DFT results

compound & symmetry & functional & remark & ΔH$_{mix}$ relative to Y$_{4}$Al$_{2}$O$_{9}$ (P21/c) and Y$_{4}$Sc$_{2}$O$_{9}$ (P21/c) [meV atom⁻¹] \\
\hline
Y$_{4}$ScAlO$_{9}$ & No. 14 & HSE & doubtful: it includes the strain energy of another functional's geometry & 17.71 \\